DFT results

When a Ga atom (bonded to 5 O; 3.91 Å from the defect) at an O vacancy holding one H (charge +1; as H on metal; the missing O was bonded to 2 In and 2 Ga; nearest metals Ga at 2.0 Å, In at 2.0 Å, In at 2.2 Å, Ga at 2.5 Å and Ga at 3.7 Å) in amorphous indium gallium oxide with an atomic In:Ga ratio of 2:1 is calculated with HSE06 on r²SCAN geometries (remark: such values missed their lab check; a learned potential made the glass), the ⁷¹Ga QCC (C_Q) is 14.3 MHz.